DFT results

amorphous ternary oxide containing gallium and zinc in a mole ratio of 1 to 5, Zn atom (bonded to 4 O; 3.74 Å from the defect) at an O vacancy (charge +2; the missing O was bonded to 1 Ga and 3 Zn; nearest metals Zn at 1.8 Å, Zn at 2.1 Å, Zn at 2.3 Å, Ga at 2.5 Å and Zn at 3.2 Å) by LAK on r²SCAN geometries (remark: such values missed their lab check; a learned potential made the glass) → ⁶⁷Zn quadrupolar coupling constant C_Q 16.1 MHz
amorphous ternary oxide containing indium and zinc in a mole ratio of 1 to 5, Zn atom (bonded to 4 O; 3.65 Å from the defect) at an O vacancy (charge 0; the missing O was bonded to 1 In and 3 Zn; nearest metals Zn at 1.5 Å, Zn at 2.0 Å, Zn at 2.4 Å, In at 2.5 Å and Zn at 3.1 Å) by r²SCAN (remark: such values missed their lab check; a learned potential made the glass) → ⁶⁷Zn quadrupolar coupling constant C_Q -8.5 MHz, quadrupolar asymmetry 0.75
amorphous ternary oxide containing gallium and zinc in a mole ratio of 1 to 2, Zn atom (neighbours O at 1.93, 1.95, 1.97 and 2.06 Å; nearest metal Zn at 2.98 Å; 2.24 Å from the defect) at an O vacancy (charge +2; the missing O was bonded to 1 Ga and 3 Zn; nearest metals Ga at 1.8 Å, Zn at 2.2 Å, Zn at 2.3 Å, Zn at 2.3 Å and Zn at 3.1 Å) by r²SCAN (remark: such values missed their lab check; a learned potential made the glass; the sign means little, as η is near 1) → ⁶⁷Zn quadrupolar coupling constant C_Q 8.2 MHz, quadrupolar asymmetry 0.93